DD-RSH-CAM run on BaSrAsI in R3m, +0.8% equibiaxial strain in (11-20) finished: theoretical lowest direct band-gap energy E_dir = 2.585 eV
r²SCAN run on LiIn4F5 in I4/m finished: theoretical lowest direct band-gap energy E_dir = 1.036 eV